r²SCAN molecular dynamics gives the recoil ejection of Zn from the surface of clean wurtzite ZnO(10-10) surface (kick along the outward normal to the Zn atom, which has 4 Zn-O bonds to the surface and lies 0.84 Å below the highest atom, 1.34 nm² cell at 0 K, one trajectory after a recoil of 14.72 eV) a restoring force F acting on the recoiling Zn atom at 67.01 fs of 2.68 eV/Å, a restoring force F acting on the recoiling Zn atom at 79.61 fs of 2.74 eV/Å, a restoring force F acting on the recoiling Zn atom at 97.02 fs of 1.90 eV/Å, a restoring force F acting on the recoiling Zn atom at 118.01 fs of 0.53 eV/Å, a restoring force F acting on the recoiling Zn atom at 140.33 fs of 0.19 eV/Å and a restoring force F acting on the recoiling Zn atom at 161.32 fs of 0.13 eV/Å.